First-principles data

| crystal | theory | result |
|---|---|---|
| film of Ar(100) on La₂Hf₂O₇(110) | r2SCAN+rVV10 with HSE06 band edges | valence-band offset (Ar minus La₂Hf₂O₇) -4.57 eV; conduction-band offset (Ar minus La₂Hf₂O₇) -0.0582 eV |
| film of B₆As(10-11) on BaSnO₃(110) | r2SCAN+rVV10 with HSE06 band edges | valence-band offset (B₆As minus BaSnO₃) 1.76 eV; conduction-band offset (B₆As minus BaSnO₃) 2.57 eV |
| film of ThO₂(111) on rhombohedral Al₂O₃(0001) | r2SCAN+rVV10 with HSE06 band edges | valence-band offset (ThO₂ minus Al₂O₃) 0.296 eV; conduction-band offset (ThO₂ minus Al₂O₃) -1.87 eV |
| Fm-3m PbS(100) on F-43m ZnTe(100) | r2SCAN+rVV10 with HSE06 band edges | valence-band offset (PbS minus ZnTe) -0.173 eV; conduction-band offset (PbS minus ZnTe) -1.76 eV |
| film of ZnSe(110) on Bi₂MoO₆(100) | r2SCAN+rVV10 with HSE06 band edges | valence-band offset (ZnSe minus Bi₂MoO₆) 2.36 eV; conduction-band offset (ZnSe minus Bi₂MoO₆) 1.66 eV |
| film of MgAl₂O₄(100) on ZnCr₂O₄(100) | r2SCAN+rVV10 with HSE06 band edges | valence-band offset (MgAl₂O₄ minus ZnCr₂O₄) -1.68 eV; conduction-band offset (MgAl₂O₄ minus ZnCr₂O₄) 1.33 eV |
| film of Li₂Te(111) on CaMg₂Sb₂(0001) | r2SCAN+rVV10 with HSE06 band edges | valence-band offset (Li₂Te minus CaMg₂Sb₂) -1.80 eV; conduction-band offset (Li₂Te minus CaMg₂Sb₂) -0.0515 eV |
| film of LiF(100) on CaF₂(111) | r2SCAN+rVV10 with HSE06 band edges | valence-band offset (LiF minus CaF₂) 0.0784 eV; conduction-band offset (LiF minus CaF₂) 2.43 eV |